Calculated properties

Q: What does DFT (PBEsol) give for tetragonal (P42/nmc) HfO2 with Lu on 18.8% of the cation sites and compensating vacancies on 4.69% of the O sites (stress-free, one quasi-random Hf26Lu6O61 cell) (remark: not checked against measurements; the tetragonal cell is distorted, and is tetragonal only on average; nearer to cubic than to tetragonal)?
A: The shortest edge length of the pseudo-cubic unit cell is 5.094 Å, the intermediate pseudo-cubic cell parameter is 5.097 Å and the largest of the three pseudocubic cell lengths is 5.098 Å.